Mg$_3$Ru$_2$ZnSn$_3$ intermetallic (space group #189) by DFT (r2SCAN) => mean Bader basin volume (Mg) 5.9 Å³, mean Bader basin volume (Ru) 23.3 Å³, mean Bader basin volume (Zn) 24.4 Å³, mean Bader basin volume (Sn) 23.9 Å³
NH$_4$Al(BH$_4$)$_4$ (space group #70) by r2SCAN+rVV10 => mean Bader basin volume (N) 16.2 Å³, mean Bader basin volume (H) 9.0 Å³, mean Bader basin volume (Al) 4.0 Å³, mean Bader basin volume (B) 3.7 Å³
C$_8$H$_{24}$Cu$_5$N$_{34}$ (space group #2) by r2SCAN+rVV10 => mean Bader basin volume (Cu) 10.3 Å³, mean Bader basin volume (C) 8.3 Å³, mean Bader basin volume (N) 13.1 Å³, mean Bader basin volume (H) 5.9 Å³
Th6CCl15 (space group Im-3m) by r2SCAN+rVV10 => mean Bader basin volume (Th) 21.9 Å³, mean Bader basin volume (C) 18.0 Å³, mean Bader basin volume (Cl) 32.1 Å³
lithium technetium oxide Li$_5$TcO$_6$ (space group #12) by DFT (r2SCAN) => mean Bader basin volume (Li) 2.8 Å³, mean Bader basin volume (Tc) 8.2 Å³, mean Bader basin volume (O) 13.2 Å³
Ni$_3$PtCu$_3$ intermetallic (space group #176) by DFT (r2SCAN) => mean Bader basin volume (Ni) 10.6 Å³, mean Bader basin volume (Pt) 16.8 Å³, mean Bader basin volume (Cu) 11.1 Å³
Cu$_2$Se$_3$S (space group #6) by DFT (r2SCAN) => mean Bader basin volume (Cu) 11.9 Å³, mean Bader basin volume (Se) 22.7 Å³, mean Bader basin volume (S) 20.8 Å³
chromium aluminum boride CrAlB (space group #63) by DFT (r2SCAN) => mean Bader basin volume (Cr) 11.5 Å³, mean Bader basin volume (Al) 9.7 Å³, mean Bader basin volume (B) 9.2 Å³
calcium nickel silicide CaNiSi$_2$ (space group #166) by DFT (r2SCAN) => mean Bader basin volume (Ca) 14.0 Å³, mean Bader basin volume (Ni) 15.8 Å³, mean Bader basin volume (Si) 19.8 Å³
CrNiAs (space group Pnma) by DFT (r2SCAN) => mean Bader basin volume (Cr) 11.0 Å³, mean Bader basin volume (Ni) 11.8 Å³, mean Bader basin volume (As) 17.5 Å³
LaYZn2Ga2 (space group P-3m1) by DFT (r2SCAN) => mean Bader basin volume (La) 24.6 Å³, mean Bader basin volume (Y) 16.0 Å³, mean Bader basin volume (Zn) 20.1 Å³, mean Bader basin volume (Ga) 24.6 Å³
AgPH$_2$S$_4$ (space group #1) by DFT (r2SCAN) => mean Bader basin volume (Ag) 23.0 Å³, mean Bader basin volume (P) 10.1 Å³, mean Bader basin volume (H) 6.8 Å³, mean Bader basin volume (S) 29.2 Å³
manganese sulfide MnS$_2$ (space group #58) by DFT (r2SCAN) => mean Bader basin volume (Mn) 9.7 Å³, mean Bader basin volume (S) 21.3 Å³
calcium iron tungsten oxide Ca$_8$Fe$_5$W$_3$O$_{24}$ (space group #2) by r2SCAN+U => mean Bader basin volume (Ca) 11.4 Å³, mean Bader basin volume (Fe) 7.8 Å³, mean Bader basin volume (W) 8.4 Å³, mean Bader basin volume (O) 12.8 Å³
La3Pt2P4 (space group C2/m) by DFT (r2SCAN) => mean Bader basin volume (La) 21.1 Å³, mean Bader basin volume (Pt) 23.3 Å³, mean Bader basin volume (P) 19.7 Å³
TiV2Al4 (space group I4/mmm) by DFT (r2SCAN) => mean Bader basin volume (Ti) 12.5 Å³, mean Bader basin volume (V) 13.4 Å³, mean Bader basin volume (Al) 16.6 Å³
MgIr$_4$Ga$_3$ intermetallic (space group #166) by DFT (r2SCAN) => mean Bader basin volume (Mg) 4.6 Å³, mean Bader basin volume (Ir) 19.2 Å³, mean Bader basin volume (Ga) 9.9 Å³
Y$_5$Fe$_2$Zn intermetallic (space group #140) by DFT (r2SCAN) => mean Bader basin volume (Y) 20.4 Å³, mean Bader basin volume (Fe) 29.4 Å³, mean Bader basin volume (Zn) 39.3 Å³
KBa$_4$B$_3$N$_6$ (space group #229) by DFT (r2SCAN) => mean Bader basin volume (K) 15.5 Å³, mean Bader basin volume (Ba) 26.0 Å³, mean Bader basin volume (B) 4.0 Å³, mean Bader basin volume (N) 21.5 Å³
YRhSi (space group P4/nmm) by DFT (r2SCAN) => mean Bader basin volume (Y) 17.1 Å³, mean Bader basin volume (Rh) 18.3 Å³, mean Bader basin volume (Si) 21.0 Å³
CaAu$_2$Bi$_2$ intermetallic (space group #11) by r2SCAN+rVV10 => mean Bader basin volume (Ca) 15.3 Å³, mean Bader basin volume (Au) 27.7 Å³, mean Bader basin volume (Bi) 31.5 Å³
Ba2Ag3In6 (space group P-62m) by DFT (r2SCAN) => mean Bader basin volume (Ba) 28.8 Å³, mean Bader basin volume (Ag) 26.9 Å³, mean Bader basin volume (In) 27.9 Å³
lithium magnesium neptunium sulfide Li$_2$MgNpS$_4$ (space group #10) by DFT (r2SCAN) => mean Bader basin volume (Li) 3.9 Å³, mean Bader basin volume (Mg) 5.8 Å³, mean Bader basin volume (Np) 18.5 Å³, mean Bader basin volume (S) 30.6 Å³
hafnium gallium boride Hf$_6$Ga$_2$B (space group #189) by DFT (r2SCAN) => mean Bader basin volume (Hf) 17.5 Å³, mean Bader basin volume (Ga) 22.8 Å³, mean Bader basin volume (B) 16.2 Å³
Ag3IBr6 (space group P21) by r2SCAN+rVV10 => mean Bader basin volume (Ag) 20.5 Å³, mean Bader basin volume (I) 33.5 Å³, mean Bader basin volume (Br) 33.6 Å³
BaSiTeO$_6$ (space group #163) by DFT (r2SCAN) => mean Bader basin volume (Ba) 25.7 Å³, mean Bader basin volume (Si) 2.6 Å³, mean Bader basin volume (Te) 8.7 Å³, mean Bader basin volume (O) 14.7 Å³
Fe6IrGe (space group P4/mmm) by DFT (r2SCAN) => mean Bader basin volume (Fe) 11.1 Å³, mean Bader basin volume (Ir) 18.6 Å³, mean Bader basin volume (Ge) 15.4 Å³
indium chromium fluoride In$_3$CrF$_6$ (space group #128) by r2SCAN+U => mean Bader basin volume (In) 26.7 Å³, mean Bader basin volume (Cr) 7.5 Å³, mean Bader basin volume (F) 14.4 Å³
yttrium cobalt aluminum silicide Y$_3$CoAl$_3$Si$_2$ (space group #189) by DFT (r2SCAN) => mean Bader basin volume (Y) 15.4 Å³, mean Bader basin volume (Co) 24.7 Å³, mean Bader basin volume (Al) 13.1 Å³, mean Bader basin volume (Si) 29.4 Å³
La$_2$Mg$_{12}$In$_7$ intermetallic (space group #147) by DFT (r2SCAN) => mean Bader basin volume (La) 27.2 Å³, mean Bader basin volume (Mg) 9.1 Å³, mean Bader basin volume (In) 52.1 Å³
C$_{16}$H$_{14}$N$_4$O$_3$S (space group #2) by r2SCAN+rVV10 => mean Bader basin volume (C) 10.0 Å³, mean Bader basin volume (H) 5.8 Å³, mean Bader basin volume (O) 14.8 Å³, mean Bader basin volume (N) 13.1 Å³, mean Bader basin volume (S) 26.0 Å³
NZP-type SrTi$_4$(PO$_4$)$_6$ by DFT (r2SCAN) => mean Bader basin volume (Sr) 17.9 Å³, mean Bader basin volume (Ti) 6.8 Å³, mean Bader basin volume (P) 2.7 Å³, mean Bader basin volume (O) 15.6 Å³